First-principles data

Calculations on Sn at the (11-22)[1-100] symmetric tilt grain boundary in hcp Ru (one solute atom per 0.95 nm²) with RPBE (remark: the same calculation in r2SCAN missed its lab check) yield a segregation energy at the most stable site, relative to a substitutional site in bulk Ru (negative = favorable segregation) of -0.53 eV.